DFT results

[AM05] Zn2SSe in R3m, substitutional bismuth on the sulfur site (Bi_S) (site 2 of 2), site fraction 1/8 (remark: doubtful: the moment doesn't fit the electron count, so bands are partly filled on this k-mesh): net spin magnetic moment per cell = 0.555 Bohr magnetons, maximum local spin moment = 0.265 Bohr magnetons